Calculations on Mo3O4 (space group I41/amd) with r2SCAN+U yield a mean atomic volume of 12.8 Å³ per atom.
Calculations on TlLa₃O₆ (space group R-3) with HSE06 yield a computed energy gap of 3.67 eV.
Calculations on a (0001) slab of ScRe₃N₆ (space group P6₃22) with r2SCAN yield an ionization potential of 2.17 eV.
Calculations on NiRuAl2 (space group Fm-3m) with r2SCAN yield a mean energy for a set of vacant lattice sites of 1.19 eV.
With HSE06, we obtain for LiCuMgSiS₄ (space group P2₁) a computed direct gap Eg^dir of 3.61 eV.
With r2SCAN, we obtain for CsNi₂B₂ (space group P2₁/c) a volumetric mass density of 4.90 g/cm³, a ΔE vs. competing phases of 0 meV atom⁻¹, a cohesion energy of 4.67 eV per atom and a total density of states (TDOS) at EF of 0.19 per eV per atom.
With band alignment in G0W0 (on r2SCAN's bands), we obtain for a (010) slab of InClF₂ (space group Cmcm) an ionization energy (G0W0) of 10.57 eV and an E_vac − E_CBM (G0W0, most stable face) of 5.24 eV.
Calculations on NaGdO₂ (space group R-3m) with r2SCAN yield a maximum on-site magnetic moment of 6.86 Bohr magnetons, a magnetization of 0.00 T and an energetic preference for ferromagnetism over the lowest-lying alternative ordering of -5 meV per magnetic atom.
Calculations on MgB₂C₂ (space group Cmce) with G₀W₀@r2SCAN yield a minimum over k of Ec(k) − Ev(k) in r2SCAN-based G0W0 of 2.07 eV and a difference between the direct and fundamental band gaps (G0W0 from r2SCAN) of 0.05 eV.
With r2SCAN+U, we obtain for Zn₄Fe₂O₇ (space group C2/m) a maximum on-site magnetic moment of 3.72 Bohr magnetons, a magnetization of 0.00 T and an energetic preference for ferromagnetism over the lowest-lying alternative ordering of -166 meV per magnetic atom.
Calculations on LiCaCuAl (space group F-43m) with PBEsol yield a formation energy of -0.13 eV per atom.
Calculations on Ba2Bi2O5 (space group P21/c) with r2SCAN+rVV10 yield a K0 of 56 GPa.
Calculations on Mg₃Zn₁₁O₁₄ (space group R3) with r2SCAN+rVV10 yield a mean atomic volume of 9.6 Å³ per atom.
With HSE06, we obtain for Cs₃K₃Ba₄Ta₂O₁₂ (space group C2/m) a computed energy gap of 3.98 eV.
With HSE06, we obtain for LiSrLa₃ZnSb₂O₁₂ (space group P2₁) a computed direct gap Eg^dir of 5.12 eV and a computed band gap with SOC of 5.05 eV.
Calculations on InGeF₇ (space group P2₁) with r2SCAN yield a net magnetic moment μ of 0.00 μ_B/atom.
With r2SCAN+rVV10, we obtain for tetragonal TlInSe2 (space group I4/mcm) a K0 of 32 GPa.
Calculations on a (101) slab of RuSi (ruthenium monosilicide) (space group Pnma) with PBEsol yield a surface energy γ of 2.27 J/m^2.
Calculations on MgZn2-type YRu₂ with r2SCAN yield a K0 of 177 GPa.
Calculations on CsZnAmS₃ (space group Cmcm) with r2SCAN yield a K0 of 27 GPa.
With r2SCAN, we obtain for GaAsO3 (space group Pnma) a net magnetic moment μ of 0.00 μ_B/atom.
With r2SCAN+rVV10, we obtain for Nd₃Cu₃Sb₄ (space group I-43d) (remark: 4f moments left out) a net magnetic moment μ of 0.00 μ_B/atom.
With r2SCAN+rVV10, we obtain for K3NbTeS3 (space group P1) a K0 of 19 GPa.
Calculations on TiNbCoNiSi₂ (space group Pmn2₁) with r2SCAN yield a formation energy of -0.77 eV per atom.
With r2SCAN, we obtain for CaPt₃ (space group Pm-3m) a formation energy of -0.63 eV per atom.
Calculations on the (101) surface of Nb3Ir2B4 (space group Immm) with r2SCAN yield a surface energy γ of 2.44 J/m^2.
Calculations on GeV₂O₇ (space group P-42₁m) with r2SCAN yield a formation energy of -2.23 eV per atom.
With r2SCAN, we obtain for BaCaNi₃Ge₂ (space group Pmma) a mean atomic volume of 20.0 Å³ per atom.
With HSE06, we obtain for manganese metagermanate ilmenite a computed energy gap of 3.63 eV.
Calculations on a (10-14) slab of CrVN₂ (space group P6₃/mmc) with r2SCAN yield a workfunction of 4.04 eV.
With r2SCAN, we obtain for BaSrTi₂O₆ (BST50) (space group R3m) a formation energy of -3.42 eV per atom.
Calculations on the (101) surface of Cs3MgCl5 (space group I4/mcm) with r2SCAN+rVV10 (remark: may be polar) yield a surface energy γ of 0.33 J/m^2.